the reactant complex of the gas-phase ligand exchange PtF6 + SiH2Cl2 → PtHF5 + SiHCl2F (triplet) was studied in ωB97X-D3(BJ), where its Pt-F internuclear distance for the bond broken in going from reactants to products equals 1.86 angstrom, its Pt-F Mayer bond order (bond broken by the reaction) equals 0.85, its Si-H internuclear distance for the bond broken in going from reactants to products equals 1.47 angstrom, its Si-H Mayer bond order (bond broken by the reaction) equals 0.94, its Pt–H distance (bond formed in the reaction) equals 3.95 angstrom and its Mayer bond order of the new Pt–H bond made by the reaction equals 0.00.

the product complex of the gas-phase protolysis PtF6 + HCl → PtClF5 + HF (triplet) was studied in ωB97X-D3(BJ), where its Pt-F internuclear distance for the bond broken in going from reactants to products equals 3.32 angstrom, its Pt-F Mayer bond order (bond broken by the reaction) equals 0.04, its H-Cl internuclear distance for the bond broken in going from reactants to products equals 2.56 angstrom, its H-Cl Mayer bond order (bond broken by the reaction) equals 0.00, its Pt–Cl distance (bond formed in the reaction) equals 2.34 angstrom and its Mayer bond order of the new Pt–Cl bond made by the reaction equals 0.60.

the gas-phase protolysis Pt(MeCp)(CH3)F2 + HF → Pt(MeCp)F3 + CH4 was studied in ωB97X-D3(BJ), where its d(Pt–F) of the new bond in the first product equals 1.95 angstrom, its Pt–F Mayer bond order in the first product (new bond) equals 0.68, its Hirshfeld atomic charge of platinum in product 1 equals 0.67 e, its r(H–C) for the bond formed in the second product equals 1.10 angstrom and its BO_Mayer(H–C) of the new bond in product 2 equals 1.00.